First-principles data

We ran r2SCAN+rVV10 on K2LiTaSe4 (Fddd, no. 70) and found that its quadrupole coupling size (Li) is 0.045 MHz, its highest NQR line (Li) is 0.023 MHz, its field gradient Vzz (Ta) is 5.53 ×10²¹ V/m², its field gradient's asymmetry (Ta) is 0.04, its quadrupole coupling size (Ta) is 424 MHz and its highest NQR line (Ta) is 90.8 MHz.
We ran DFT (r2SCAN) on Rh4Zn2InGa (P4/mmm, no. 123) and found that its interband ε2 (3 eV) is 11 and its interband ε2 (5 eV) is 3.8.
When Ti5GaSi2 (I4/mcm, no. 140) is calculated with DFT (r2SCAN), the elastic constant (C11) is 287 GPa, the elastic constant (C12) is 57.4 GPa, the elastic constant (C13) is 83.5 GPa, the elastic constant (C33) is 172 GPa, the elastic constant (C44) is 80.1 GPa and the elastic constant (C66) is 94.8 GPa.
We ran DFT (r2SCAN) on Sc2PdGe3 (Cm, no. 8) and found that its interband ε2 (3 eV) is 16 and its interband ε2 (5 eV) is 9.4.